{"compound": "electron-impact ion-pair formation from gas-phase SiF2(NH3) producing SiF2⁻ and NH3⁺", "method": "B2GP-PLYP-D3(BJ)//ωB97X-D3(BJ)", "remark": "not checked against measurements", "thermochemical threshold Eth(0 K) [eV]": 10.42}
{"compound": "amorphous InGaZnO4 generated with a cooling rate of 3 K/ps", "system": "In atom (neighbours O at 2.05, 2.10, 2.14, 2.25 and 2.29 Å; H at 1.97 Å; nearest metal Ga at 2.96 Å; 1.97 Å from the defect) at an O vacancy holding two H (charge 0; as two H on metals; the missing O was bonded to 3 In and 1 Zn; nearest metals Zn at 1.9 Å, In at 2.2 Å, In at 2.2 Å, In at 2.3 Å and Ga at 3.1 Å)", "method": "LAK ΔSCF on r2SCAN geometries", "remark": "not checked against measurements; a learned potential made the glass", "ΔBE(In 3d) relative to the In mean in the defect-free film [eV]": -0.31}
{"compound": "amorphous Si3N4 surface with 4.3 NH2 nm⁻² and 4.3 NH nm⁻²", "system": "reaction N-H* + HfCp(NMe2)3 → N-Hf(C5H5)(NMe2)2* + HNMe2 (HfCp(NMe2)3 = (cyclopentadienyl)tris(dimethylamido)hafnium) at a full inhibitor layer of methanesulfonic acid (bound by MeSO3H + NH2* → CH3SO3* + NH3; 3.4 per nm²), less one molecule per cell,, A = 1.16 nm², P = 10 Pa", "method": "transition-state theory on rev-vdW-DF2//r2SCAN+rVV10", "remark": "not checked against measurements; a spectator ligand has slipped on or left its metal; its edge-sharing tetrahedra may be unusually reactive; no saddle was found; one patch of a glass that a learned potential made; the products lie above the transition state; the slab has a lower form; with estimated vibrations", "lg(r_net / s⁻¹) per site, competing pathways excluded, T = 150 °C": -20.7, "lg(r_net / s⁻¹) per site, competing pathways excluded, T = 250 °C": -17.5, "lg(r_net / s⁻¹) per site, competing pathways excluded, T = 350 °C": -15.4}
{"compound": "gaseous Mo(acac)3", "system": "10 Pa in 100 Pa of N2, acac: acetylacetonate", "method": "unimolecular rate theory on PBE0-D3(BJ)", "remark": "the same calculation in ωB97M-V missed its lab check on main-group rates", "log k upper limit (base 10, k in s⁻¹) for total one-step unimolecular decomposition at 100 °C": -23.0, "log k upper limit (base 10, k in s⁻¹) for total one-step unimolecular decomposition at 200 °C": -15.1, "log k upper limit (base 10, k in s⁻¹) for total one-step unimolecular decomposition at 300 °C": -9.9, "log k upper limit (base 10, k in s⁻¹) for total one-step unimolecular decomposition at 400 °C": -6.3, "lower-limit temperature for total one-step unimolecular decomposition at 0.01 s⁻¹ [°C]": 560}
{"compound": "thermal ALD of NiAl on Al/Ni-terminated NiAl(110) from Ni(EtCp)2, then AlI3, then H2", "system": "doses: 10 Pa for 2 s then 100 Pa for 10 s then 100 Pa for 10 s, with 5 s purges", "method": "a mean-field microkinetic model on r2SCAN+rVV10//rev-vdW-DF2 (worse than guessing on published processes)", "remark": "this model missed its lab check; growth from the precursor alone may be false; the model has no sink for the precursor's carbon, so any that stays limits growth; self-limited growth, off the film's composition", "net Al loading per cycle at T = 300 °C [atoms/nm²]": 0.12, "net Ni loading per cycle at T = 300 °C [atoms/nm²]": 0.20}
{"compound": "amorphous In-Ga-Zn-O (In:Ga:Zn = 10:1:1)", "system": "In atom (with a share of the trapped electrons; neighbours O at 2.10, 2.19, 2.29 and 2.38 Å; nearest metal Ga at 3.05 Å; 4.1 Å from the defect) at interstitial H (charge -1; as a hydroxyl; nearest metals Zn at 2.3 Å, Ga at 2.4 Å, In at 2.6 Å, In at 2.6 Å and In at 2.9 Å)", "method": "LAK on r2SCAN geometries", "remark": "such values missed their lab check, which had only other elements; a learned potential made the glass; it may ionize in a larger cell; metals trap two of the electrons, and in HSE06 such forms are almost never as stable as charge +1; includes a lasting rearrangement of the glass; the sign means little, as η is near 1", "nuclear quadrupole interaction constant C_Q(¹¹⁵In) [MHz]": 322, "quadrupolar asymmetry parameter ηQ": 0.94}
{"compound": "niobium metal", "space_group": "Im-3m, cubic", "system": "free-standing (110) slab, 1.41 nm thick,, 6 ML, T = 300 K, I ∥ [1-1-1]", "method": "PBEsol on rescaled r2SCAN geometries", "remark": "not checked against measurements", "width-normalized ballistic conductance at ΔEF = -0.2 eV [G₀/nm]": 28.5, "width-normalized ballistic conductance at ΔEF = -0.1 eV [G₀/nm]": 26.7, "width-normalized ballistic conductance at ΔEF = +0.1 eV [G₀/nm]": 24.2, "width-normalized ballistic conductance at ΔEF = +0.2 eV [G₀/nm]": 23.4}
{"compound": "He–In pair (neutral atoms, isolated)", "system": "lowest state found, referenced to the free atoms", "method": "scalar-relativistic ωB97M-V", "remark": "not checked against measurements", "interatomic potential at 2.2 Å [eV]": 0.332, "interatomic potential at 2.4 Å [eV]": 0.167, "interatomic potential at 2.6 Å [eV]": 0.079, "interatomic potential at 2.8 Å [eV]": 0.033}